r2SCAN meta-GGA gives Mg2HfZr3In6 in I4mm a cell parameter a of 4.456 Å, a c of 26.58 Å, a crystal density of 7.487 g/cm^3, a mean nearest-neighbour distance of 3.130 Å, a distance from magnesium to the closest atom in its first coordination shell of 3.151 Å and a distance from magnesium to the furthest atom in its first coordination sphere of 3.161 Å.